With r²SCAN, we obtain for La₂IrPdCu in P4/nmm a DOS at the Fermi level of 0.35 per eV per atom. Calculations on Ag₆Ga₂Al in P1̄ with r²SCAN yield a DOS at the Fermi level of 0.26 per eV per atom. With r²SCAN, we obtain for Ba₂PdCuAl₆ in R3̄m a DOS at the Fermi level of 0.26 per eV per atom. With r²SCAN, we obtain for Ti₃VS₆ in R3̄ a DOS at the Fermi level of 0.44 per eV per atom. Calculations on VWMo in Amm2 with r²SCAN yield a DOS at the Fermi level of 0.42 per eV per atom. With r²SCAN, we obtain for Ca₂ScPd₃ in P4/mmm a DOS at the Fermi level of 0.52 per eV per atom. Calculations on Y₂Mg₂Ru in I4/mmm with r²SCAN yield a DOS at the Fermi level of 0.47 per eV per atom. With r²SCAN, we obtain for Sr2PtCu in Amm2 a DOS at the Fermi level of 0.41 per eV per atom. Calculations on Y₁₂Ni₆P in Im3̄ with r²SCAN yield a DOS at the Fermi level of 1.00 per eV per atom. With r²SCAN, we obtain for ZrTiGa₂ in P4/mmm a DOS at the Fermi level of 0.51 per eV per atom. Calculations on PaNp₂O₆ in Immm with r2SCAN+U yield a DOS at the Fermi level of 0.27 per eV per atom. Calculations on Ag₂Br₃Cl in Pm with r2SCAN+rVV10 yield a DOS at the Fermi level of 0.47 per eV per atom. Calculations on RhPdAl2 in P4/mmm with r²SCAN yield a DOS at the Fermi level of 0.27 per eV per atom. Calculations on MgHfSb in P4/nmm with r²SCAN yield a DOS at the Fermi level of 0.23 per eV per atom. Calculations on FeCu₃ in P6̄m2 with r²SCAN yield a DOS at the Fermi level of 0.42 per eV per atom. With r²SCAN, we obtain for RuRhZnSi in F4̄3m a DOS at the Fermi level of 0.25 per eV per atom. Calculations on Pd₃SnSb₂ in P2₁/m with r²SCAN yield a DOS at the Fermi level of 0.44 per eV per atom. With r2SCAN+rVV10, we obtain for Y₈GaTe₄S₃ in R3̄m a DOS at the Fermi level of 0.26 per eV per atom. With r²SCAN, we obtain for VPd₁₂Cu₃ in P4/mmm a DOS at the Fermi level of 0.98 per eV per atom. Calculations on Tb5Tl3 in I4/mcm with r²SCAN yield a DOS at the Fermi level of 0.61 per eV per atom. With r2SCAN+rVV10, we obtain for Rb3YTh2Te6 in C2/m a DOS at the Fermi level of 0.55 per eV per atom. With r²SCAN, we obtain for Ag₇ZnAl₄ in C2/m a DOS at the Fermi level of 0.21 per eV per atom. Calculations on Sr3Ag2In3 in Cmcm with r²SCAN yield a DOS at the Fermi level of 0.66 per eV per atom. Calculations on Y₂Rh₄Cu₂B in I4/mmm with r²SCAN yield a DOS at the Fermi level of 0.21 per eV per atom. With r²SCAN, we obtain for Ba₂Au₄GaSi₃ in P4̄m2 a DOS at the Fermi level of 0.43 per eV per atom. With r²SCAN, we obtain for EuYRh₂B₂N₂ in P4mm a DOS at the Fermi level of 0.56 per eV per atom. With r²SCAN, we obtain for Ru₂AlGe in Fm3̄m a DOS at the Fermi level of 0.46 per eV per atom. Calculations on La₃SiTe₂ in Fddd with r2SCAN+rVV10 yield a DOS at the Fermi level of 0.38 per eV per atom. With r²SCAN, we obtain for SrPd₂Sn₄ in Pnma a DOS at the Fermi level of 0.41 per eV per atom. With r2SCAN+rVV10, we obtain for In₃SbSe₂ in I4/mmm a DOS at the Fermi level of 0.30 per eV per atom. Calculations on PaP2 in P4/nmm with r²SCAN yield a DOS at the Fermi level of 0.55 per eV per atom. With r²SCAN, we obtain for V₂Fe₃Al₃ in Immm a DOS at the Fermi level of 0.50 per eV per atom.